With r2SCAN, we obtain for Ta2Nb2GeSi [P4mm] a lowest zone-centre optic mode frequency (negative when imaginary) of 96.88 1/cm.
Calculations on Ca2BaP2 [P-3m1] ([11-20] axis strained uniaxially by +3%) with r2SCAN yield a mean transverse normal strain of -0.927 %.
With r2SCAN, we obtain for TeAsBr [P63mc] (remark: doubtful: it includes the strain energy of another functional's geometry) an E_f of -0.3 eV atom⁻¹.
Calculations on NiCaOS [Cmc21] with PBEsol+DMFT yield a largest screened d-shell local moment in the paramagnetic phase of 0.690 μB, a maximum short-time (τ = 0) d-shell moment of 1.273 μB and a mass enhancement factor of 2.222.
With LDA, we obtain for As4Se3SBr4 [Cm] a volume per atom of 24 Å^3/atom.
Calculations on SnCdPbTe3 [P3m1] with r2SCAN+SOC yield a volume per atom of 32 Å^3/atom.
Calculations on CuAu-ordered CuAlSe2 [P-4m2] (+0.8% uniaxial strain along [110]) with HSE06+D3 (remark: without LO-TO splitting) yield a highest-frequency Γ mode without LO–TO splitting of 383 1/cm.
Calculations on HfSnS2Te2 [P3m1] with r2SCAN+D3(BJ) yield an E_f of -0.8 eV atom⁻¹.
With r2SCAN, we obtain for Hf2W2N3 [Imm2] an E_f of -0.9 eV atom⁻¹.
With TASK, we obtain for CaC2-type BaO2 ([110] axis strained uniaxially by +0.75%) a computed lowest direct band-gap energy E_dir of 3.733 eV.
Calculations on PtSnMo6 [Pm-3] with HSE06 yield a computed energy gap of 0.0 eV.
With Stillinger-Weber (force field), we obtain for Hg4STe3 [R3m] a volume per atom of 31 Å^3/atom.
Calculations on Mo2WC3 [Amm2] with PBEsol yield a polycrystalline longitudinal sound velocity of 8.176 km s⁻¹, a transverse elastic wave velocity in the polycrystal of 4.929 km s⁻¹ and an elastic Debye temperature θD of 748.2 K.
Calculations on TlRb2CsCl6 [R3] with PBEsol yield a computed lowest direct band-gap energy E_dir of 2.760 eV.
Calculations on RuPt5Al6 [C2/m] with SG4 (remark: doubtful: the cell and its end members may not have kept one structure) yield a mixing enthalpy with respect to Pm-3m RuAl and Pm-3m PtAl of -43.85 meV atom⁻¹.
Calculations on Zn3CdO4 [R3m] (under biaxial strain of -1.6% in the (11-20) plane) with r2SCAN yield an E(ε) − E(0) of 3.823 meV atom⁻¹ and a half-trace of the in-plane stress tensor (compression negative) of -2.909 GPa.
Calculations on BaNi [P63/mmc] with HSE06 (remark: doubtful) yield an average electron speed at the Fermi level of 4.146 10⁵ m/s.
With MS1, we obtain for PtFeCaSi2 [I-4m2] a density of states within about 0.2 eV of the Fermi energy of 0.354 states/eV per atom.
With r2SCAN, we obtain for Ta3TiSi2 [Fmm2] an electrical resistivity at 300 K of 35 micro-ohm cm.
Calculations on CdZn3Se2STe [Cm] with vdW-DF3-opt1 yield a CBM effective mass of 0.08 m0.
With r2SCAN, we obtain for Al2RhRu3Ti2 [I-4m2] a ρph(300 K) in the ab plane of 20.29 micro-ohm cm, a c-axis electron-phonon resistivity at room temperature of 14.09 micro-ohm cm, an EPC constant λ of 0.273 and a mean free path le of conduction electrons at room temperature of 9.130 nm.
Calculations on BiBaAs [P21/m] with mBEEF yield a computed energy gap of 0.0 eV.
Calculations on LiBa2CuAs2 [P-6m2] with PBEsol yield a lowest zone-centre optic mode frequency (negative when imaginary) of 66.88 1/cm.
Calculations on InScSe2 [R3m] with r2SCAN yield a computed lowest direct band-gap energy E_dir of 1.205 eV.